Q: What does HSE06 give for monoclinic Ba₃MoS₆ in C2/m?
A: The computed Eg^dir is 0.741 eV.

Q: What does MS-B86bl give for tetragonal Ca₅Au₄Mg in P4/mmm (remark: doubtful: it includes the strain energy of another functional's geometry)?
A: The E_form is -0.61 eV atom⁻¹.